* cubic Co3Au(111) [Pm-3m], 6.3 Å film: MACE-MPA-0 (machine-learned potential) surface energy γ 1.45 J/m²
* monoclinic ordered Ge1.5Si1.5N4 [C2], neutral O interstitial, 28-atom cell, from the pure elements: LDA formation energy 0.96 eV
* monoclinic ordered Sn0.5Si0.5O2 [P2]: PBE avg. distance from Si to its 4 NNs 1.642 angstrom
* monoclinic YIn2GaN4(010) [Cm], 3.6 Å film: HSE06@PBE ionization energy 4.98 eV
* orthorhombic CaMg3H8 [Immm]: optB86b-vdW theoretical widest band gap in the vicinity of the Fermi level 2.858 eV, theoretical highest occupied to lowest unoccupied eigenvalue gap 2.858 eV
* tetragonal LaCu2Si2 [I4/mmm]: r2SCAN+rVV10 theoretical electronic band gap 0.00 eV [experimental value: band gap 0 eV (ThCr2Si2 type, a metal, no gap)]
* monoclinic In2AlP3 [Cc]: PBEsol theoretical minimum direct band gap 1.414 eV
* CsCl-type KCl, Se replacing Cl, 1 in 16: HSE06 total spin magnetic moment of the cell 1 μ_B, maximum atom-resolved spin moment 0.508 μ_B